DFT results

hydroxylated anatase TiO2 (001) surface, 4.7 terminal OH nm⁻², etch step *Ti + *OH + HCl(g) + H2O(g) → *Ti-Cl + H2O(g) + H2O(g) (HCl turning OH into H2O, with H2O as the proton's relay), 1.28 nm^2 surface supercell; r2SCAN+rVV10; length of the newly formed Ti-Cl bond in the product 2.30 Å